First-principles data

Compound, Symmetry, Case, Functional, Result
V3Zn3N, #227, -, r²SCAN, formation energy -0.51 eV per atom
HfNi2, #139, -, r²SCAN, bulk modulus 173 GPa
TiMoRe2, #225, (110) surface plane, r2SCAN+rVV10, surface energy 3.63 J/m²
TiV3C, #62, (105) surface plane, r²SCAN, surface energy 2.74 J/m²